Simulation summary

DFT (r2SCAN) predicts that a Ga atom (bonded to 4 O; 3.03 Å from the defect) at an O vacancy holding two H (charge +2; as one H on metal and a hydroxyl; the missing O was bonded to 3 Ga; nearest metals Ga at 1.8 Å, Ga at 1.9 Å, Ga at 2.4 Å, Ga at 3.1 Å and Ga at 3.5 Å) in Ga2O3 with an amorphous structure (remark: not checked against measurements; a learned potential made the glass; without the cell's charged background, about 0.2 eV higher per unit of positive charge; with the core hole its sign may differ) has a ΔEB(Ga 1s, initial state) with respect to the pristine-film Ga average of -0.14 eV and an initial-state contribution to the Ga 1s binding energy shift, referenced to the same atom with no defect present of 0.02 eV. DFT (r2SCAN) gives a Ga atom (bonded to 4 O; 3.09 Å from the defect) at an O vacancy holding two H (charge 0; as two H on metals; the missing O was bonded to 3 In and 1 Ga; nearest metals Ga at 1.9 Å, In at 2.3 Å, In at 2.4 Å, In at 2.8 Å and In at 3.6 Å) in underdense amorphous InGaZnO4 of density 5.53 g/cm³ (remark: not checked against measurements; a learned potential made the glass; includes a lasting rearrangement of the glass; with the core hole its sign may differ) a ΔEB(Ga 1s, initial state) with respect to the pristine-film Ga average of 0.09 eV and an initial-state contribution to the Ga 1s binding energy shift, referenced to the same atom with no defect present of -0.06 eV. DFT (r2SCAN) gives a Ga atom (with a share of the trapped electrons; neighbours O at 1.85, 1.89 and 1.92 Å; nearest metal Ga at 2.51 Å; 1.54 Å from the defect) at an O vacancy (charge 0; the missing O was bonded to 1 In and 2 Ga; nearest metals Ga at 1.5 Å, Ga at 1.6 Å, In at 2.7 Å, Zn at 3.3 Å and In at 3.5 Å) in amorphous In-Ga-Zn-O (In:Ga:Zn = 1:3:2) (remark: not checked against measurements; a learned potential made the glass; with the core hole its sign may differ) a ΔEB(Ga 1s, initial state) with respect to the pristine-film Ga average of 0.14 eV and an initial-state contribution to the Ga 1s binding energy shift, referenced to the same atom with no defect present of 0.12 eV. DFT (r2SCAN) gives a Ga atom (bonded to 5 O; 2.85 Å from the defect) at interstitial H (charge -1; as H on metal; nearest metals Zn at 1.6 Å, Zn at 1.7 Å, In at 2.6 Å, Ga at 2.9 Å and Zn at 3.2 Å) in amorphous In-Ga-Zn-O (In:Ga:Zn = 2:1:1) (remark: not checked against measurements; a learned potential made the glass; usually not the lowest form at this charge; includes a lasting rearrangement of the glass; without the cell's charged background, about 0.2 eV higher per unit of positive charge; with the core hole its sign may differ) a ΔEB(Ga 1s, initial state) with respect to the pristine-film Ga average of -0.10 eV and an initial-state contribution to the Ga 1s binding energy shift, referenced to the same atom with no defect present of -0.27 eV. DFT (r2SCAN) gives a Ga atom (with a share of the trapped electrons; neighbours O at 1.85, 1.88 and 1.93 Å; nearest metal In at 2.56 Å; 4.25 Å from the defect) at interstitial H (charge -1; as a hydroxyl; nearest metals In at 2.7 Å, In at 2.7 Å, In at 2.7 Å, Ga at 2.8 Å and In at 3.2 Å) in amorphous indium gallium oxide with an atomic In:Ga ratio of 3:1 (remark: not checked against measurements; a learned potential made the glass; metals trap two of the electrons, and in HSE06 such forms are almost never as stable as charge +1; includes a lasting rearrangement of the glass; without the cell's charged background, about 0.2 eV higher per unit of positive charge; with the core hole its sign may differ) a ΔEB(Ga 1s, initial state) with respect to the pristine-film Ga average of 0.29 eV and an initial-state contribution to the Ga 1s binding energy shift, referenced to the same atom with no defect present of -0.10 eV. DFT (r2SCAN) gives a Ga atom (bonded to 4 O; 1.92 Å from the defect) at an O vacancy (charge +2; the missing O was bonded to 2 In and 1 Ga; nearest metals Ga at 1.9 Å, In at 2.2 Å, In at 2.2 Å, In at 3.4 Å and In at 3.8 Å) in amorphous In-Ga-Zn-O (In:Ga:Zn = 3:1:1) (remark: not checked against measurements; a learned potential made the glass; includes a lasting rearrangement of the glass; without the cell's charged background, about 0.2 eV higher per unit of positive charge; with the core hole its sign may differ) a ΔEB(Ga 1s, initial state) with respect to the pristine-film Ga average of 0.36 eV and an initial-state contribution to the Ga 1s binding energy shift, referenced to the same atom with no defect present of 0.04 eV. DFT (r2SCAN) gives a Ga atom (bonded to 4 O; 3.18 Å from the defect) (the lower in shift of 2 such) at interstitial H (charge +1; as a hydroxyl; nearest metals Zn at 2.5 Å, Zn at 2.5 Å, Zn at 2.5 Å, Ga at 3.2 Å and Ga at 3.2 Å) in amorphous In-Ga-Zn-O (In:Ga:Zn = 1:2:1) (remark: not checked against measurements; a learned potential made the glass; without the cell's charged background, about 0.2 eV higher per unit of positive charge; with the core hole its sign may differ) a ΔEB(Ga 1s, initial state) with respect to the pristine-film Ga average of -0.09 eV and an initial-state contribution to the Ga 1s binding energy shift, referenced to the same atom with no defect present of -0.06 eV. DFT (r2SCAN) gives a Ga atom (bonded to 4 O; 2.36 Å from the defect) at interstitial H (charge -1; as a hydroxyl; nearest metals Ga at 2.4 Å, Ga at 2.5 Å, In at 2.6 Å, Zn at 3.0 Å and In at 3.1 Å) in amorphous In-Ga-Zn-O (In:Ga:Zn = 5:1:3) (remark: not checked against measurements; a learned potential made the glass; it may ionize in a larger cell; metals trap two of the electrons, and in HSE06 such forms are almost never as stable as charge +1; includes a lasting rearrangement of the glass; without the cell's charged background, about 0.2 eV higher per unit of positive charge; with the core hole its sign may differ) a ΔEB(Ga 1s, initial state) with respect to the pristine-film Ga average of 0.28 eV and an initial-state contribution to the Ga 1s binding energy shift, referenced to the same atom with no defect present of 0.56 eV. DFT (r2SCAN) gives a Ga atom (bonded to 4 O; to 5 O without the defect; 3.94 Å from the defect) at an O vacancy (charge +2; the missing O was bonded to 4 In; nearest metals In at 2.1 Å, In at 2.2 Å, In at 2.5 Å, In at 2.7 Å and Ga at 3.7 Å) in amorphous In-Ga oxide (In:Ga = 1:1) (remark: not checked against measurements; a learned potential made the glass; without the cell's charged background, about 0.2 eV higher per unit of positive charge; with the core hole its sign may differ) a ΔEB(Ga 1s, initial state) with respect to the pristine-film Ga average of 0.17 eV and an initial-state contribution to the Ga 1s binding energy shift, referenced to the same atom with no defect present of 0.01 eV. DFT (r2SCAN) predicts that a Ga atom (bonded to 4 O; 3.18 Å from the defect) at an O vacancy (charge 0; the missing O was bonded to 3 Ga; nearest metals Ga at 1.5 Å, Ga at 1.8 Å, Ga at 2.1 Å, Ga at 3.2 Å and Ga at 3.5 Å) in amorphous indium gallium oxide with an atomic In:Ga ratio of 1:5 (remark: not checked against measurements; a learned potential made the glass; with the core hole its sign may differ) has a ΔEB(Ga 1s, initial state) with respect to the pristine-film Ga average of 0.19 eV and an initial-state contribution to the Ga 1s binding energy shift, referenced to the same atom with no defect present of -0.07 eV. DFT (r2SCAN) predicts that a Ga atom (with a share of the trapped electrons; neighbours O at 1.84, 1.89 and 1.97 Å; nearest metal In at 2.71 Å; 2.24 Å from the defect) at an O vacancy holding one H (charge -1; as H on metal; the missing O was bonded to 2 In and 2 Ga; nearest metals Ga at 1.8 Å, Ga at 2.2 Å, In at 2.3 Å, In at 2.3 Å and Ga at 3.4 Å) in amorphous In-Ga-Zn-O (In:Ga:Zn = 4:1:1) (remark: not checked against measurements; a learned potential made the glass; the structure isn't a minimum in HSE06; it may ionize in a larger cell; metals trap two of the electrons, and in HSE06 such forms are almost never as stable as charge +1; without the cell's charged background, about 0.2 eV higher per unit of positive charge; with the core hole its sign may differ) has a ΔEB(Ga 1s, initial state) with respect to the pristine-film Ga average of 0.58 eV and an initial-state contribution to the Ga 1s binding energy shift, referenced to the same atom with no defect present of 0.34 eV. DFT (r2SCAN) predicts that a Ga atom (bonded to 4 O; 3.92 Å from the defect) at an O vacancy holding one H (charge +1; as H on metal; the missing O was bonded to 3 In; nearest metals In at 2.1 Å, In at 2.2 Å, In at 2.3 Å, In at 3.5 Å and In at 3.8 Å) in amorphous In-Ga-Zn-O (In:Ga:Zn = 10:1:1) (remark: not checked against measurements; a learned potential made the glass; without the cell's charged background, about 0.2 eV higher per unit of positive charge; with the core hole its sign may differ) has a ΔEB(Ga 1s, initial state) with respect to the pristine-film Ga average of 0.20 eV and an initial-state contribution to the Ga 1s binding energy shift, referenced to the same atom with no defect present of 0.05 eV.